{"formula": "SiO2(101) surface in the α-cristobalite phase with a silanol number of 4.9 OH/nm² (single silanols)", "case": "etch step (*O)Si(CH3)3 + HF(g) + H2O(g) → *OH + H2O(g) + SiF(CH3)3(g) (HF breaking the last Si-O back bond, with H2O as the proton's relay), computational cell spanning 1.63 nm² in the surface plane", "xc": "r²SCAN+rVV10", "length of the newly formed O–H bond in the product [angstrom]": 0.97}